{"compound": "BaAu2", "space_group": "I41/amd", "method": "DFT-r2SCAN", "mean Bader basin volume (Ba) [Å³]": 27.2, "mean Bader basin volume (Au) [Å³]": 30.0}
{"compound": "triclinic C12H16Cl2N2Si", "space_group": "P-1", "method": "r2SCAN+rVV10", "mean Bader basin volume (N) [Å³]": 12.3, "mean Bader basin volume (H) [Å³]": 6.6, "mean Bader basin volume (Si) [Å³]": 4.0, "mean Bader basin volume (C) [Å³]": 10.2, "mean Bader basin volume (Cl) [Å³]": 32.6}
{"compound": "monoclinic (NH4)2HAsO4", "space_group": "P21/c", "method": "r2SCAN+rVV10", "mean Bader basin volume (N) [Å³]": 16.9, "mean Bader basin volume (H) [Å³]": 2.4, "mean Bader basin volume (As) [Å³]": 8.2, "mean Bader basin volume (O) [Å³]": 18.1}
{"compound": "tetragonal Ag4IBr3", "space_group": "I-42m", "method": "r2SCAN+rVV10", "mean Bader basin volume (Ag) [Å³]": 25.0, "mean Bader basin volume (I) [Å³]": 43.1, "mean Bader basin volume (Br) [Å³]": 34.5}
{"compound": "tetragonal Ba2MgIn4Sn3", "space_group": "P-4m2", "method": "DFT-r2SCAN", "mean Bader basin volume (Ba) [Å³]": 31.2, "mean Bader basin volume (Mg) [Å³]": 11.4, "mean Bader basin volume (In) [Å³]": 33.5, "mean Bader basin volume (Sn) [Å³]": 34.6}
{"compound": "YbAsS", "space_group": "Pnma", "method": "DFT-r2SCAN", "mean Bader basin volume (Yb) [Å³]": 15.0, "mean Bader basin volume (As) [Å³]": 23.9, "mean Bader basin volume (S) [Å³]": 25.9}
{"compound": "orthorhombic LaMgInTe3", "space_group": "Cmcm", "method": "r2SCAN+rVV10", "mean Bader basin volume (La) [Å³]": 23.6, "mean Bader basin volume (Mg) [Å³]": 7.2, "mean Bader basin volume (In) [Å³]": 31.7, "mean Bader basin volume (Te) [Å³]": 48.8}
{"compound": "monoclinic K3In2RhO6", "space_group": "C2/m", "method": "DFT-r2SCAN", "mean Bader basin volume (K) [Å³]": 16.8, "mean Bader basin volume (In) [Å³]": 12.3, "mean Bader basin volume (Rh) [Å³]": 12.8, "mean Bader basin volume (O) [Å³]": 13.0}
{"compound": "cubic Ba2BiIrO6", "space_group": "Fm-3m", "method": "DFT-r2SCAN", "mean Bader basin volume (Ba) [Å³]": 23.4, "mean Bader basin volume (Bi) [Å³]": 15.6, "mean Bader basin volume (Ir) [Å³]": 11.1, "mean Bader basin volume (O) [Å³]": 13.3}
{"compound": "ScRhIr2B", "space_group": "P4/mmm", "method": "DFT-r2SCAN", "mean Bader basin volume (Sc) [Å³]": 9.8, "mean Bader basin volume (Rh) [Å³]": 16.3, "mean Bader basin volume (Ir) [Å³]": 18.8, "mean Bader basin volume (B) [Å³]": 5.5}
{"compound": "rhombohedral Pa6UN12", "space_group": "R-3", "method": "DFT-r2SCAN", "mean Bader basin volume (Pa) [Å³]": 16.4, "mean Bader basin volume (U) [Å³]": 15.4, "mean Bader basin volume (N) [Å³]": 13.5}
{"compound": "C8H9NO2S", "space_group": "P-1", "method": "r2SCAN+rVV10", "mean Bader basin volume (C) [Å³]": 9.7, "mean Bader basin volume (H) [Å³]": 4.8, "mean Bader basin volume (O) [Å³]": 16.7, "mean Bader basin volume (N) [Å³]": 13.4, "mean Bader basin volume (S) [Å³]": 26.2}